First-principles data

crystal & space group & case & theory & remark & result & experiment \\
\hline
TiVB2 & C2/m & 2 + 2 superlattice & GGA-PBEsol & - & volume 9.6 Å³/atom & - \\
Lu2MnNi2 & Immm, orthorhombic & - & r²SCAN & - & computed band gap 0.00 eV & - \\
RbBrCl2 & R-3m, rhombohedral & - & HSE & - & computed band gap 3.77 eV & - \\
Y2MnRh2 & Immm, orthorhombic & - & PET-OMat-S (machine-learned potential) & - & shear modulus (Hill average) 29.91 GPa; Young's modulus (Hill average) 80.55 GPa; Poisson's ratio (Hill average) 0.347; longitudinal speed of sound in a polycrystal 4.207 km/s; transverse speed of sound in a polycrystal 2.039 km/s; elastic Debye temperature 250.3 K & - \\
Cu3Ag3Al2 & P21/m, monoclinic & (2+2) SL & SevenNet-l3i5 (machine-learned potential) & - & volume 14.9 Å³/atom & - \\
LaFeGe & P4/nmm, tetragonal & - & GGA-PBEsol & - & elastic Debye temperature 271.5 K & - \\
BaAg2Sb2 & I4/mmm & - & TM & doubtful: it includes the strain energy of another functional's geometry & formation energy -0.48 eV/atom & - \\
TaNbN2 & Pmma & 1 + 1 superlattice & r²SCAN & - & formation energy -1.28 eV/atom & - \\
Co4PtNi & P6/mmm & - & r2SCAN-L & - & net magnetic moment 1.37 μB/atom & - \\
ordered Hf0.5Zr0.5GeSe4 & I-4, tetragonal & - & r²SCAN & - & density of states within about 0.4 eV of the Fermi level 0.236 states/eV per atom & - \\
ordered NaSr0.5Ca0.5Sb & P-4m2, tetragonal & (2+2) SL & r²SCAN & doubtful & hole mass (harmonic mean over directions) 3.445 m_e & - \\
W2RhCo & P4/mmm, tetragonal & - & GGA-PBEsol & - & volume 13.6 Å³/atom & - \\
Pd2AgHg & P4/mmm, tetragonal & - & HSE & - & density of states within about 0.4 eV of the Fermi level 0.205 states/eV per atom & - \\
RbCN & R3m, rhombohedral & - & r²SCAN & - & volume 21.7 Å³/atom & - \\
CsBiS2 & R3m, rhombohedral & - & MN15-L & - & hole mass (harmonic mean over directions) 1.647 m_e & - \\
B19 MoPt & - & - & HSE & - & computed band gap 0.00 eV & - \\
MgSiO3 post-perovskite & - & - & GGA-PBEsol & - & formation energy -2.74 eV/atom & MgSiO3 (enstatite, Pbca): formation enthalpy -1545 kJ/mol, or -3.2019 eV/atom (298 K) \\
ordered Hf2Zr0.5Ti0.5N & Cmmm, orthorhombic & (2+2) SL & OFR2 & doubtful: it includes the strain energy of another functional's geometry & formation energy -1.00 eV/atom & - \\
CuAgP2N4 & P2221, orthorhombic & (2+2) SL & HSE & - & density 5.819 g/cm³; mean distance to the nearest neighbour 1.789 Å; lattice constant a 4.686 Å; lattice constant b 7.514 Å; lattice constant c 4.691 Å; mean distance from Cu to its 4 nearest neighbours 2.230 Å & - \\
Nd2InAl & P4/mmm & - & r²SCAN & - & net magnetic moment 1.78 μB/atom & - \\
KRuO3 & Pm-3m, cubic & - & vdW-DF-C09 & doubtful: it includes the strain energy of another functional's geometry & formation energy -1.46 eV/atom & - \\
ZnGa2S4 & P-42m, tetragonal & - & r²SCAN & doubtful & hole mass (harmonic mean over directions) 0.549 m_e & - \\
SbAs5 & Cm & - & GGA-PBEsol & - & density of states within about 0.4 eV of the Fermi level 0.166 states/eV per atom & - \\
Ni2Al & I4/mcm, tetragonal & - & DFT-LDA & doubtful: it includes the strain energy of another functional's geometry & formation energy -0.20 eV/atom & - \\